Calculated properties

r2SCAN ΔSCF gives an O atom (neighbours Ga at 1.84 Å (which has 4 O), Ga at 1.89 Å (5 O), Ga at 2.13 Å (5 O); 2.47 Å from the defect) at an O vacancy with one H 2.9 Å away (charge -1; as H on metal; the missing O was bonded to 3 Ga; the metals nearest to the vacant site are Ga at 1.3 Å, Ga at 1.6 Å, Ga at 2.6 Å, Ga at 3.5 Å and Ga at 3.5 Å) in a-Ga$_{2}$O$_{3}$ (remark: not checked against measurements; a learned potential made the glass; metals trap two of the electrons; without the cell's charged background, about 0.2 eV higher per unit of positive charge) an O 1s XPS binding energy shift vs. the mean over O atoms in the defect-free film of -1.07 eV.
PBEsol ΔSCF on r2SCAN geometries gives Lu on Hf's site next to interstitial Cu in monoclinic HfO2 (P21/c) (charge +2, atom: O with 1 Cu at 1.82 Å, 2 Hf at 2.18 Å and 1 Lu at 2.30 Å, 1.8 Å from the defect) (remark: such values missed their lab check; less sure, as charge may have moved towards the hole) an oxygen 1s core-electron binding energy minus its value at the same site in the defect-free lattice of 1.05 eV and an O 1s core-level shift with respect to the site-averaged pristine bulk value of 0.81 eV.
PBEsol ΔSCF on HSE06 geometries predicts that an O atom (bonded to 1 H at 0.97 Å and 2 Hf at 2.13 to 2.23 Å; bonded to the added H; 2.2 Å into the amorphous HfO2 from the interface) at interstitial H (charge +1; 1.3 Å into the amorphous HfO2 from the interface) in a stack of HfO$_{2}$ on SiO$_{2}$ (both amorphous) (remark: atoms' shifts narrowly missed their lab check; one small model of the interface; includes a wider rearrangement of the stack) has an O 1s core-level shift relative to the same atom in the defect-free structure of 1.95 eV, an initial-state contribution to the O 1s core-level shift relative to the same atom without the defect of 1.05 eV and an O 1s chemical shift due to final-state effects, relative to the same atom in the defect-free system of 0.90 eV.
r2SCAN ΔSCF gives an O atom (neighbours Ga at 1.75 Å (which has 4 O), Ga at 1.76 Å (4 O); 1.56 Å from the defect) at an O vacancy (charge +2; the missing O was bonded to 2 Ga; nearest metals Ga at 2.7 Å, Ga at 2.7 Å, Ga at 2.9 Å, Ga at 2.9 Å and Ga at 3.4 Å) in amorphous In-Ga oxide (In:Ga = 1:5) (remark: not checked against measurements; a learned potential made the glass; includes a lasting rearrangement of the glass; without the cell's charged background, about 0.2 eV higher per unit of positive charge) an O 1s XPS binding energy shift vs. the mean over O atoms in the defect-free film of -0.85 eV.
LAK ΔSCF on r2SCAN geometries gives an O atom (neighbours In at 2.13 Å (which has 6 O), In at 2.14 Å (5 O), In at 2.16 Å (6 O)) in amorphous In-Ga oxide (In:Ga = 1:1) (defect-free, quenched sample 5) (remark: not checked against measurements; a learned potential made the glass) an O 1s XPS binding energy shift vs. the mean over O atoms in the defect-free film of -0.64 eV.
HSE06 ΔSCF on r2SCAN geometries predicts that a silicon-for-yttrium substitution neighboring a fluorine-for-oxygen substitution in cubic yttrium oxide (charge +2, on the Y site with 6 O at 2.25 to 2.33 Å, atom: O with 1 Si at 1.69 Å and 3 Y at 2.42 to 2.54 Å, 1.7 Å from the defect) (remark: such values missed their lab check) has an O 1s core-level shift relative to the perfect crystal of 1.77 eV.
PBEsol ΔSCF on HSE06 geometries gives an O atom (bonded to 2 Si at 1.62 to 1.65 Å with an angle of 135°; 3.3 Å from the defect's centre; 1.1 Å into the amorphous SiO2 from the interface) at a Si vacancy (charge 0; 2.0 Å into the Si0.75Ge0.25 from the interface) in a stack of SiO$_{2}$/Si$_{0.75}$Ge$_{0.25}$(001) stack with the Si$_{0.75}$Ge$_{0.25}$ coherently strained to silicon (remark: atoms' shifts narrowly missed their lab check; one small model of the interface; the alloy is an ordered stand-in; atoms move off their sites) an O 1s core-level shift relative to the same atom in the defect-free structure of 0.39 eV, an initial-state contribution to the O 1s core-level shift relative to the same atom without the defect of 0.06 eV and an O 1s chemical shift due to final-state effects, relative to the same atom in the defect-free system of 0.33 eV.
r2SCAN ΔSCF on HSE06 geometries gives an O atom (bonded to 1 Si at 1.62 Å, 1 Zr at 2.17 Å and 1 Hf at 2.45 Å; 2.9 Å from the defect's centre; 0.2 Å into the amorphous SiO2 from the interface) at an O vacancy with added Cl (charge +1; 0.6 Å into the orthorhombic Hf0.5Zr0.5O2 from the interface) in a stack of amorphous SiO$_{2}$ with an orthorhombic Hf$_{0.5}$Zr$_{0.5}$O$_{2}$(100) overlayer (remark: atoms' shifts narrowly missed their lab check; one small model of the interface; the alloy is an ordered stand-in; includes this model's interface dipole) an oxygen 1s binding-energy shift relative to the mean line inside defect-free orthorhombic Hf$_{0.5}$Zr$_{0.5}$O$_{2}$ of 0.84 eV.
HSE06 ΔSCF on r2SCAN geometries predicts that an O atom (neighbours Ga at 2.09 Å (which has 5 O), In at 2.15 Å (5 O), In at 2.18 Å (6 O), In at 2.23 Å (6 O); 2.95 Å from the defect) at interstitial H (charge -1; as H on metal; nearest metals In at 1.9 Å, In at 2.0 Å, Ga at 3.2 Å, Ga at 3.2 Å and In at 3.5 Å) in amorphous InGaO_x (In/Ga = 1/2) (remark: not checked against measurements; a learned potential made the glass; usually not the lowest form at this charge; includes a lasting rearrangement of the glass; without the cell's charged background, about 0.2 eV higher per unit of positive charge) has an O 1s XPS binding energy shift vs. the mean over O atoms in the defect-free film of 0.04 eV.
r2SCAN ΔSCF on HSE06 geometries predicts that an O atom (bonded to 3 Al at 1.77 to 1.88 Å; 4.1 Å from the defect's centre; 3.7 Å into the amorphous Al2O3 from the interface) at an O vacancy with added 2 F (charge 0; 2.4 Å into the amorphous Al2O3 from the interface) in a stack of amorphous Al2O3 on amorphous InGaZnO4 (remark: atoms' shifts narrowly missed their lab check; one small model of the interface) has an O 1s core-level shift relative to the same atom in the defect-free structure of 0.51 eV.
r2SCAN ΔSCF on r2SCAN+rVV10 geometries predicts that an O atom (bonded to H and C, and to Si of the surface) of intact adsorbed EtOH on clean silicon (111) surface with its 2×2 adatom–rest-atom reconstruction (θ = 0.65 nm⁻²) (remark: not checked against measurements; the real surface's full reconstruction is left out) has a ΔE$_{B}$(O 1s) relative to O bonded to H and C in gas-phase EtOH of 0.81 eV, an initial-state part of the O 1s shift (relative to O bonded to H and C in gaseous EtOH) of 3.70 eV and a final-state (screening) part of the O 1s shift (relative to O bonded to H and C in gaseous EtOH) of -2.89 eV.
LAK ΔSCF on r2SCAN geometries predicts that an O atom (neighbours Ga at 1.84 Å (which has 4 O), Ga at 1.90 Å (4 O), Ga at 1.93 Å (4 O); 2.56 Å from the defect) at an O vacancy holding one H (charge +1; as H on metal; the missing O was bonded to 2 Ga and 1 Zn; nearest metals Ga at 1.9 Å, Zn at 2.0 Å, Ga at 2.5 Å, Ga at 2.5 Å and Zn at 3.5 Å) in amorphous GaZnO_x (Ga/Zn = 2/1) (remark: not checked against measurements; a learned potential made the glass; includes a lasting rearrangement of the glass; without the cell's charged background, about 0.2 eV higher per unit of positive charge) has an O 1s XPS binding energy shift vs. the mean over O atoms in the defect-free film of 1.01 eV.
r2SCAN ΔSCF on r2SCAN+rVV10 geometries gives an O atom (in C3H7AlO; bonded to C and Al, and to Ga of the surface) of the adsorbed product of the step O-H* + O-AlMe(OiPr)* → (O)2Al(OiPr)* + CH4 (earlier: AlMe2(OiPr) monomer binds at O-H and loses Me as CH4) on a-InGaZnO$_{4}$ (6.9 OH/nm²) (θ = 0.86 nm⁻²) (remark: not checked against measurements; one small patch, and a learned potential made the glass; the surface is metastable, as it has a lower form; the product may have lower forms) a BE(O 1s) − BE(O 1s of O bonded to C and Al in AlMe2(OiPr) gas) of 0.16 eV, an initial-state part of the O 1s shift (relative to O bonded to C and Al in gaseous AlMe2(OiPr)) of 1.36 eV and a final-state (screening) part of the O 1s shift (relative to O bonded to C and Al in gaseous AlMe2(OiPr)) of -1.20 eV.
PBEsol ΔSCF on HSE06 geometries predicts that an O atom (bonded to 2 Zr at 1.92 to 1.93 Å with an angle of 151°; 2.9 Å from the defect's centre; 2.9 Å into the amorphous ZrO2 from the interface) at an O vacancy (charge 0; 5.7 Å into the amorphous ZrO2 from the interface) in a stack of ZrO$_{2}$ on Al$_{2}$O$_{3}$ (both amorphous) (remark: atoms' shifts narrowly missed their lab check; one small model of the interface; includes a wider rearrangement of the stack) has an O 1s CLS vs. mean BE inside defect-free a-ZrO$_{2}$ of -0.13 eV, an initial-state O 1s CLS vs. the mean line of the defect-free a-ZrO$_{2}$ interior of -0.18 eV and an O 1s binding energy shift arising from final-state effects, relative to the average line inside the amorphous ZrO$_{2}$ in the absence of the defect of 0.05 eV.
r2SCAN ΔSCF gives an O atom (of a hydroxyl; neighbours In at 2.21 Å (which has 6 O), In at 2.23 Å (6 O), In at 2.29 Å (6 O); H at 0.972 Å; 0.97 Å from the defect) at interstitial H (charge +1; as a hydroxyl; nearest metals In at 2.6 Å, In at 2.6 Å, In at 2.6 Å, Ga at 2.7 Å and In at 2.8 Å) in amorphous mixed oxide of indium, gallium and zinc in the atomic proportions 3:1:1 (remark: a learned potential made the glass; includes a lasting rearrangement of the glass; without the cell's charged background, about 0.2 eV higher per unit of positive charge) an O 1s XPS binding energy shift vs. the mean over O atoms in the defect-free film of 1.73 eV.
PBEsol ΔSCF on r2SCAN geometries predicts that an O atom (bonded to 3 Hf at 2.03 to 2.08 Å; 0.2 Å from the defect's centre; 4.2 Å into the monoclinic HfO2(010) from the electrode's outer plane) at an O vacancy (4.1 Å into the monoclinic HfO2(010) from the electrode's outer plane) in a stack of MIM structure with a monoclinic HfO$_{2}$(010) dielectric, TiN(001) electrodes and 7.5 × 10¹⁴ cm⁻² of excess O (remark: atoms' shifts narrowly missed their lab check; one small model of the interface; includes a wider rearrangement of the stack; atoms move off their sites; the defect has rebonded away from its first site; a lower structure may be missing) has an O 1s core-level shift relative to the same atom in the defect-free structure of 0.75 eV, an initial-state contribution to the O 1s core-level shift relative to the same atom without the defect of 0.02 eV and an O 1s chemical shift due to final-state effects, relative to the same atom in the defect-free system of 0.73 eV.
LAK ΔSCF on r2SCAN geometries gives an O atom (neighbours Ga at 1.83 Å (which has 4 O), Zn at 1.96 Å (4 O), Zn at 1.99 Å (4 O), Zn at 2.44 Å (5 O)) in amorphous GaZnO_x (Ga/Zn = 1/5) (sample 7, generated by quenching, no defect introduced) (remark: not checked against measurements; a learned potential made the glass) an O 1s XPS binding energy shift vs. the mean over O atoms in the defect-free film of -0.06 eV.